Computed values

Task: estimate the r2SCAN+U result for CaInMo2O8 (space group I-4).
Answer: number of electrons in occupied 5s states per In atom 0.6, occupied In 5s band centre relative to the VBM -6.72 eV, number of electrons in occupied 5p states per In atom 0.7, occupied In 5p band centre relative to the VBM -5.67 eV, number of electrons in occupied 4d states per Mo atom 3.4 and occupied Mo 4d band centre relative to the VBM -5.65 eV

Task: estimate the r2SCAN+rVV10 result for Cl$_2$I$_2$K$_2$Sn (space group C2/m).
Answer: number of electrons in occupied 3p states per K atom 6.0, occupied K 3p band centre relative to the VBM -13.12 eV, number of electrons in occupied 5s states per Sn atom 2.0, occupied Sn 5s band centre relative to the VBM -5.06 eV, number of electrons in occupied 5p states per Sn atom 1.5 and number of electrons in occupied 5p states per I atom 5.4

Q: What does DFT (r2SCAN) give for Cu$_4$Pt$_3$Ti$_2$ (space group C2/m)?
A: The number of electrons in occupied 3d states per Ti atom is 2.9, the DOS-weighted average of E − E$_F$ over occupied Ti 3d states is -2.84 eV, the number of electrons in occupied 5d states per Pt atom is 9.0, the DOS-weighted average of E − E$_F$ over occupied Pt 5d states is -4.01 eV, the number of electrons in occupied 3d states per Cu atom is 9.7 and the DOS-weighted average of E − E$_F$ over occupied Cu 3d states is -3.17 eV.

Task: estimate the r2SCAN+U result for CrFeMnO$_4$ (space group P4$_1$22).
Answer: number of electrons in occupied 3d states per Mn atom 5.2, occupied Mn 3d band centre relative to the VBM -2.53 eV, number of electrons in occupied 3d states per Fe atom 5.7, occupied Fe 3d band centre relative to the VBM -6.27 eV, number of electrons in occupied 3d states per Cr atom 4.1 and occupied Cr 3d band centre relative to the VBM -2.50 eV

Task: estimate the r2SCAN+rVV10 result for BiLa$_4$Sb$_2$ (space group I-42d).
Answer: number of electrons in occupied 5d states per La atom 2.2, DOS-weighted average of E − E$_F$ over occupied La 5d states -2.05 eV, number of electrons in occupied 4f states per La atom 0.1, DOS-weighted average of E − E$_F$ over occupied La 4f states -1.68 eV, number of electrons in occupied 6s states per Bi atom 1.6 and DOS-weighted average of E − E$_F$ over occupied Bi 6s states -10.92 eV

Q: What does r2SCAN+rVV10 give for BBr$_6$Zr$_4$ (space group Pbam)?
A: The number of electrons in occupied 4d states per Zr atom is 2.8, the DOS-weighted average of E − E$_F$ over occupied Zr 4d states is -3.16 eV, the number of electrons in occupied 2p states per B atom is 2.6, the DOS-weighted average of E − E$_F$ over occupied B 2p states is -2.70 eV, the number of electrons in occupied 4p states per Br atom is 5.3 and the DOS-weighted average of E − E$_F$ over occupied Br 4p states is -5.36 eV.

Q: What does DFT (r2SCAN) give for GaGdZn (space group P6$_3$/mmc)?
A: The number of electrons in occupied 5d states per Gd atom is 2.4, the DOS-weighted average of E − E$_F$ over occupied Gd 5d states is -2.23 eV, the number of electrons in occupied 4f states per Gd atom is 7.0, the DOS-weighted average of E − E$_F$ over occupied Gd 4f states is -5.33 eV, the number of electrons in occupied 3d states per Zn atom is 9.9 and the DOS-weighted average of E − E$_F$ over occupied Zn 3d states is -7.42 eV.

Task: estimate the DFT (r2SCAN) result for FeGe$_3$Nb$_4$ (space group I4/mcm).
Answer: number of electrons in occupied 4d states per Nb atom 4.4, DOS-weighted average of E − E$_F$ over occupied Nb 4d states -2.47 eV, number of electrons in occupied 3d states per Fe atom 6.7, DOS-weighted average of E − E$_F$ over occupied Fe 3d states -3.00 eV, number of electrons in occupied 4s states per Ge atom 1.2 and DOS-weighted average of E − E$_F$ over occupied Ge 4s states -9.72 eV